Simulation summary

At the DFT (r2SCAN) level, strontium on the barium site (10-fold site) in Ba₂GeBi₂ (space group C2/m, no. 12) (site fraction 1/12) shows a lattice constant a of 13.03 Å, a lattice constant b of 4.610 Å, a lattice constant c of 13.37 Å, a mean distance from the doped site to its 10 nearest neighbours of 3.741 Å and a change in volume per atom of -0.737 %.
At the DFT (PBEsol) level, the (101) surface of Ta4VMo (space group P4/mmm) (12.1 Å film) shows a surface energy of 3.1 J/m².
At the N12 level, a (001) film of CaPd₂Sn intermetallic (thickness ≈ 11 Å, indices referred to the ordered cell, Sr substituted for the outermost Ca) shows a work function of 2.1 eV.
According to DFT (r2SCAN), a neutral sulfur-on-palladium antisite defect in palladium tin sulfide PdSnS (space group P2₁3, no. 198) (24-atom simulation cell) has a mean outward shift of the defect site's first shell of neighbours of 0.180 Å and a largest shift of a host atom of 0.215 Å.
At the DFT (PBEsol) level, RaZnPF (space group P4/nmm) shows an elastic constant C13 of 41.39 GPa, an elastic constant C33 of 86.88 GPa, an elastic constant C44 of 34.56 GPa and a Poisson's ratio (Hill average) of 0.271.
According to DFT-LDA, a (100)-oriented surface of cobalt selenide CoSe₂ (space group C2/m, no. 12) (t_film = 8.8 Å) (remark: doubtful: it includes the strain energy of another functional's geometry) has a surface energy of 0.8 J/m².
At the DFT (r2SCAN) level, Hf substituting for Ta (next to 5 Pd and 9 Ta) in Ta5Pd2 (space group I4/mmm) (1 in 25) shows a density of states within about 0.4 eV of the Fermi level of 0.817 states/eV per atom.
According to DFT (r2SCAN), nickel on the silicon site (site 1 of 2) in β-B₃Si (site fraction 1/8) has a substitution energy of 2.0 eV.
According to TM, TaTiMoAl8Ni (space group P3m1) has a density of states within about 0.4 eV of the Fermi level of 0.422 states/eV per atom.
At the hybrid DFT (HSE06) level, selenium on the oxygen site (4-fold site) in lutetium tantalum oxide LuTaO₄ (space group P2/c, no. 13) (site fraction 1/16) shows a calculated widest gap near the Fermi level of 4.432 eV and a calculated gap between filled and empty levels of 4.432 eV.
According to N12-SX, the (010) surface of Cd2HgSeTe2 (space group Cm) (4.5 Å film) has a calculated smallest direct gap of 2.420 eV.
At the DFT (PBEsol) level, V₄CrMn intermetallic (space group P4/mmm, no. 123) shows a density of states within about 0.4 eV of the Fermi level of 0.886 states/eV per atom.